Calculated properties

r²SCAN+rVV10 run on Cs₈Co₂S₅I₃ (Cm) finished: density = 3.86 g/cm³, decomposition energy (negative if stable) = 83 meV atom⁻¹, cohesive energy per atom = 3.24 eV per atom
r²SCAN run on FeAu₃Al₆ (P3m1) finished: density = 8.17 g/cm³, decomposition energy (negative if stable) = 96 meV atom⁻¹, cohesive energy per atom = 3.99 eV per atom, N(EF) = 0.24 per eV per atom
r²SCAN run on Y2OS2 (P21/c) finished: density = 4.43 g/cm³, decomposition energy (negative if stable) = 11 meV atom⁻¹, cohesive energy per atom = 6.35 eV per atom
r²SCAN run on Y₃Ni₂ (Cmmm), without spin polarization finished: density = 5.60 g/cm³, cohesive energy per atom = 4.60 eV per atom, N(EF) = 1.05 per eV per atom; vs lab value: Y3Ni2 (P41212): density = 5.52 g/cm³ (X-ray density, X-ray diffraction)
r²SCAN+rVV10 run on Lu₂SnTe₄ (Fd-3m) finished: density = 6.41 g/cm³, decomposition energy (negative if stable) = 106 meV atom⁻¹, cohesive energy per atom = 4.32 eV per atom
r²SCAN run on Hf2Os2Ir4B (P4/mmm) finished: density = 19.35 g/cm³, decomposition energy (negative if stable) = 13 meV atom⁻¹, cohesive energy per atom = 7.82 eV per atom, N(EF) = 0.31 per eV per atom
r²SCAN run on Sr₂PbV₂O₈ (R3m) finished: density = 5.50 g/cm³, decomposition energy (negative if stable) = 4 meV atom⁻¹, cohesive energy per atom = 5.73 eV per atom
r²SCAN run on TaCoP (Pnma) finished: density = 11.97 g/cm³, decomposition energy (negative if stable) = -70 meV atom⁻¹, cohesive energy per atom = 6.16 eV per atom, N(EF) = 0.43 per eV per atom
r²SCAN+U run on KFe(SO4)2 (C2/m) finished: density = 2.88 g/cm³; vs lab value: density = 2.88 g/cm³ (yavapaiite)
PBE run on CuMgTe2 (I-42d) finished: density = 4.75 g/cm³, decomposition energy (negative if stable) = 106 meV atom⁻¹, cohesive energy per atom = 2.83 eV per atom, N(EF) = 0.87 per eV per atom
r²SCAN run on ScNi₅ (F-43m) finished: density = 7.69 g/cm³, decomposition energy (negative if stable) = 41 meV atom⁻¹, cohesive energy per atom = 4.78 eV per atom, N(EF) = 1.06 per eV per atom
r²SCAN+U run on Li2V(PO4)F (C2/c) finished: density = 3.06 g/cm³, decomposition energy (negative if stable) = 61 meV atom⁻¹
r²SCAN run on GdN₃Se (Pm-3m) finished: density = 8.18 g/cm³, decomposition energy (negative if stable) = 1402 meV atom⁻¹, cohesive energy per atom = 3.76 eV per atom, N(EF) = 0.35 per eV per atom
r²SCAN run on Gd₂Co₂Ru₃Ga₉ (I4/mmm) finished: density = 9.15 g/cm³, decomposition energy (negative if stable) = 39 meV atom⁻¹, cohesive energy per atom = 4.33 eV per atom, N(EF) = 0.29 per eV per atom
r²SCAN+rVV10 run on LaI₂ (F-43m) finished: density = 5.29 g/cm³, decomposition energy (negative if stable) = 52 meV atom⁻¹, cohesive energy per atom = 3.98 eV per atom, N(EF) = 0.37 per eV per atom
r²SCAN+U run on Rb₂Mn₃F₆ (R-3m) finished: density = 2.30 g/cm³, decomposition energy (negative if stable) = 706 meV atom⁻¹
r²SCAN run on AuCrS₂ (P6₃/mmc) finished: density = 6.74 g/cm³, cohesive energy per atom = 3.96 eV per atom
r²SCAN+rVV10 run on Na2LiAs (Cmcm) finished: density = 2.38 g/cm³, decomposition energy (negative if stable) = 65 meV atom⁻¹, cohesive energy per atom = 2.31 eV per atom
r²SCAN run on ErMoO₄ (P4/nmm) finished: density = 6.96 g/cm³, decomposition energy (negative if stable) = 168 meV atom⁻¹
r²SCAN run on CoIr₃ (Pm-3m) finished: density = 19.49 g/cm³, cohesive energy per atom = 6.48 eV per atom, N(EF) = 0.904 per eV per atom
r²SCAN run on Co₂Ni₂H (P-3m1) finished: density = 8.79 g/cm³, cohesive energy per atom = 4.15 eV per atom, N(EF) = 0.754 per eV per atom
r²SCAN run on RbAgTiF₆ (P312) finished: density = 3.50 g/cm³, decomposition energy (negative if stable) = 33 meV atom⁻¹, cohesive energy per atom = 4.55 eV per atom
r²SCAN+U run on Fe₃VO₆ (Ima2) finished: density = 4.75 g/cm³, decomposition energy (negative if stable) = 44 meV atom⁻¹
r²SCAN+rVV10 run on NbReO₄Cl₄ (Amm2) finished: density = 3.87 g/cm³, decomposition energy (negative if stable) = -7 meV atom⁻¹, cohesive energy per atom = 4.87 eV per atom
r²SCAN+U run on Cd₃Co₃Fe₂O₁₂ (Ia-3d) finished: density = 5.89 g/cm³, decomposition energy (negative if stable) = 98 meV atom⁻¹
PBE+U run on Li₅CoCl₈ (Immm) finished: density = 2.27 g/cm³
r²SCAN run on Nb₁₀C₇ (C2/m) finished: density = 7.60 g/cm³, decomposition energy (negative if stable) = 46 meV atom⁻¹, cohesive energy per atom = 7.53 eV per atom, N(EF) = 0.34 per eV per atom
r²SCAN+rVV10 run on CaMg₄CdP₄ (P-3m1) finished: density = 3.00 g/cm³, decomposition energy (negative if stable) = 43 meV atom⁻¹, cohesive energy per atom = 3.33 eV per atom
r²SCAN run on LiSiBO₄ (I-4) finished: density = 2.77 g/cm³, decomposition energy (negative if stable) = -8 meV atom⁻¹, cohesive energy per atom = 6.17 eV per atom
r²SCAN run on ZrTi₃Ni₁₂ (P-3m1) finished: density = 8.30 g/cm³, decomposition energy (negative if stable) = 11 meV atom⁻¹, cohesive energy per atom = 5.17 eV per atom, N(EF) = 0.17 per eV per atom
r²SCAN run on CsVOF3 (P4bm) finished: density = 4.36 g/cm³, decomposition energy (negative if stable) = 34 meV atom⁻¹, cohesive energy per atom = 4.87 eV per atom
PBE run on CsFeF₄ (P4/mmm) finished: density = 4.12 g/cm³, decomposition energy (negative if stable) = -4 meV atom⁻¹, cohesive energy per atom = 4.17 eV per atom